Calculations on Sn on the Zr site (Sn_Zr) (site 1 of 2) in trigonal zirconium niobium molybdenum nitride (Zr₂NbMo₃N₆) (space group P312) (1 out of 6) with PET-OMat-S (machine-learned potential) yield a substitution energy E_sub of 5.59 eV.
With PBEsol, we obtain for monoclinic Sc₅GeSe₂S₃ (space group C2/m) a formation energy from the elements of -1.73 eV atom⁻¹.
With EAM (force field), we obtain for a (001)-oriented surface of tetragonal Ag₈Al intermetallic (space group I4/mmm) (d_slab = 6.1 Å) a surface formation energy of 0.98 J m⁻².
Calculations on Bi substituting for In in InGaZnO4 (space group R3m) (1 in 4) with r2SCAN yield a substitution energy E_sub of 2.21 eV.
With HSE06, we obtain for the (11-20) surface of AgCuAl4 (space group P3m1) (7.1 Å film) a calculated band gap of 0.00 eV.
With TM, we obtain for the (110) surface of Cr3Ru (space group P4/mmm) (8.0 Å film) (remark: doubtful) an E_vac − E_F of 4.85 eV.
With PBEsol, we obtain for orthorhombic LaZn₂In intermetallic (space group Pmma) an average DOS within approximately ±0.4 eV of the Fermi level of 0.459 states/eV per atom.
Calculations on a 2D sheet of monoclinic HfSSe (space group C2/c) (2-layer slab) with HSE06+D3 yield an avg. NN distance r_NN of 2.572 angstrom, a height difference Δz between the highest and lowest atoms of 9.405 angstrom and an average interlayer spacing of 6.232 angstrom.
With r2SCAN, we obtain for Ru substituting for Pt in RhPtNiGa (space group F-43m) (1 in 8) an a-axis length of 5.974 angstrom, a mean dopant-site bond length (CN = 8) of 2.552 angstrom and a relative variation of the volume per atom of -0.094 %.
Calculations on hexagonal In₆AuNiPt₄La₆ (space group P-62m) with r²SCAN+rVV10 yield a volume per atom of 23.6 Å³/atom.
With r2SCAN, we obtain for the neutral Ta vacancy (V_Ta) (site 1 of 3) in monoclinic tantalum molybdenum carbide (Ta₆MoC₇) (space group C2/m) (42 atoms per supercell) an average DOS within approximately ±0.4 eV of the Fermi level of 0.279 states/eV per atom.
With PET-OMat-S (machine-learned potential), we obtain for the (110) surface of MnFeNiGa (space group F-43m) (6.0 Å film) a surface formation energy of 1.77 J m⁻².
With r2SCAN, we obtain for Cu on the Pt site (Cu_Pt) in orthorhombic Y₄PtAl₃ intermetallic (space group Pmm2) (1 out of 4) an average DOS within approximately ±0.4 eV of the Fermi level of 0.775 states/eV per atom.
With r2SCAN, we obtain for Sb substituting for Cu (site 1 of 2) in CuPtF6 (space group P-1) (1 in 6) an a-axis length of 5.052 angstrom, a b-axis lattice constant of 4.951 angstrom, a cell parameter along the c axis of 9.831 angstrom, a mean dopant-site bond length (CN = 6) of 2.176 angstrom and a relative variation of the volume per atom of 4.782 %.
Calculations on the neutral K vacancy (V_K) (12-fold site) in rhombohedral KIO₃ (space group R3) (40 atoms per supercell, pure elements as reference) with SevenNet-l3i5 (machine-learned potential) yield an energy of formation of 3.96 eV.
Calculations on Mg2Zn3Se2Te3 (space group R3m) with HSE06 yield an a-axis length of 4.297 angstrom, a cell parameter along the c axis of 52.73 angstrom, a theoretical density of 4.641 g/cm3, an avg. NN distance r_NN of 2.611 angstrom and a closest atom–atom distance of 2.574 angstrom.